We ran BLYP on Mn2Al3Ga3 (space group C222) (remark: doubtful: it includes the strain energy of another functional's geometry) and found that its formation energy is 0.0 eV atom⁻¹.